First-principles data

According to r²SCAN, Reuss's bound at 300 K, ordered Mg0.8Cd0.2S (space group P3m1) has a r2SCAN Reuss-averaged bulk modulus at 300 K of 58.2 GPa.